{"formula": "Y6SnSi2Te3", "sg": "C2/m", "xc": "r2SCAN+rVV10", "elastic stiffness constant C46 [GPa]": -9.2}
{"formula": "ordered IrGa0.75Al0.25", "sg": "P4/mmm", "xc": "r²SCAN", "elastic stiffness constant C11 [GPa]": 341, "elastic stiffness constant C12 [GPa]": 193, "elastic stiffness constant C13 [GPa]": 211, "elastic stiffness constant C33 [GPa]": 319, "elastic stiffness constant C44 [GPa]": 86.3, "elastic stiffness constant C66 [GPa]": 91.9}
{"formula": "Ag2HgSiSe2S2", "sg": "Fmm2", "xc": "r²SCAN", "elastic stiffness constant C11 [GPa]": 68.5, "elastic stiffness constant C12 [GPa]": 35.8, "elastic stiffness constant C13 [GPa]": 47.4, "elastic stiffness constant C22 [GPa]": 98.1, "elastic stiffness constant C23 [GPa]": 51.7, "elastic stiffness constant C33 [GPa]": 71.8}
{"formula": "cubic double perovskite BaBiO3", "xc": "r²SCAN", "elastic stiffness constant C11 [GPa]": 239, "elastic stiffness constant C12 [GPa]": 62.4, "elastic stiffness constant C44 [GPa]": 47.2}
{"formula": "calcium nickel gold silicide (CaNiAuSi2)", "sg": "I-4m2", "xc": "r²SCAN", "elastic stiffness constant C11 [GPa]": 181, "elastic stiffness constant C12 [GPa]": 56.0, "elastic stiffness constant C13 [GPa]": 85.5, "elastic stiffness constant C33 [GPa]": 198, "elastic stiffness constant C44 [GPa]": 56.3, "elastic stiffness constant C66 [GPa]": 30.4}
{"formula": "Sr2ZnGa2", "sg": "C2/m", "xc": "r²SCAN", "elastic stiffness constant C11 [GPa]": 60.0, "elastic stiffness constant C12 [GPa]": 30.1, "elastic stiffness constant C13 [GPa]": 15.0, "elastic stiffness constant C22 [GPa]": 69.8, "elastic stiffness constant C23 [GPa]": 21.0, "elastic stiffness constant C33 [GPa]": 76.8}
{"formula": "GaV4Te4Se4", "sg": "F-43m", "xc": "r²SCAN", "elastic stiffness constant C11 [GPa]": 85.7, "elastic stiffness constant C12 [GPa]": 35.5, "elastic stiffness constant C44 [GPa]": 38.7}
{"formula": "YAg2Zn3", "sg": "P6/mmm", "xc": "r²SCAN", "elastic stiffness constant C11 [GPa]": 151, "elastic stiffness constant C12 [GPa]": 66.0, "elastic stiffness constant C13 [GPa]": 59.8, "elastic stiffness constant C33 [GPa]": 184, "elastic stiffness constant C44 [GPa]": 37.0}
{"formula": "calcium magnesium zinc fluoride (CaMg2ZnF8)", "sg": "Cmmm", "xc": "r²SCAN", "elastic stiffness constant C11 [GPa]": 198, "elastic stiffness constant C12 [GPa]": 20.8, "elastic stiffness constant C13 [GPa]": 86.6, "elastic stiffness constant C22 [GPa]": 191, "elastic stiffness constant C23 [GPa]": 49.0, "elastic stiffness constant C33 [GPa]": 178}
{"formula": "intermetallic Co5In6", "sg": "Immm", "xc": "r²SCAN", "elastic stiffness constant C44 [GPa]": 70.6, "elastic stiffness constant C55 [GPa]": 45.6, "elastic stiffness constant C66 [GPa]": 66.7}
{"formula": "palladium niobium oxide (PdNb2O6)", "sg": "C2/c", "xc": "r²SCAN", "elastic stiffness constant C11 [GPa]": 187, "elastic stiffness constant C12 [GPa]": 66.7, "elastic stiffness constant C13 [GPa]": 127, "elastic stiffness constant C22 [GPa]": 165, "elastic stiffness constant C23 [GPa]": 93.5, "elastic stiffness constant C33 [GPa]": 271}
{"formula": "molybdenum ruthenium phosphide (MoRu3P2)", "sg": "Pmc2_1", "xc": "r²SCAN", "elastic stiffness constant C44 [GPa]": 87.8, "elastic stiffness constant C55 [GPa]": 177, "elastic stiffness constant C66 [GPa]": 129}
{"formula": "lanthanum nickel silicide (La3Ni2Si4)", "sg": "C2/m", "xc": "r²SCAN", "elastic stiffness constant C46 [GPa]": 5.0}
{"formula": "intermetallic ZrTaNi2", "sg": "Amm2", "xc": "r²SCAN", "elastic stiffness constant C44 [GPa]": 6.1, "elastic stiffness constant C55 [GPa]": 112, "elastic stiffness constant C66 [GPa]": 84.2}
{"formula": "intermetallic Sr4CaMg", "sg": "P4/mmm", "xc": "r²SCAN", "elastic stiffness constant C11 [GPa]": 23.9, "elastic stiffness constant C12 [GPa]": 6.8, "elastic stiffness constant C13 [GPa]": 13.6, "elastic stiffness constant C33 [GPa]": 15.8, "elastic stiffness constant C44 [GPa]": 12.0, "elastic stiffness constant C66 [GPa]": 8.6}
{"formula": "vanadium rhodium germanide (VRhGe)", "sg": "Pnma", "xc": "r²SCAN", "elastic stiffness constant C11 [GPa]": 199, "elastic stiffness constant C12 [GPa]": 115, "elastic stiffness constant C13 [GPa]": 126, "elastic stiffness constant C22 [GPa]": 287, "elastic stiffness constant C23 [GPa]": 128, "elastic stiffness constant C33 [GPa]": 329}